Calculated properties

Compound, Space group, Functional, Formation energy from the elements [eV per atom]
ZrVB4, P6/mmm, r2SCAN, -0.9
HfTiSi, Ima2, r2SCAN, -0.7